Calculated properties

1. SnCuPdCo (11-20) surface in #156, 5.8 Å film: DFT (r2SCAN) net magnetization 0.5 μB per atom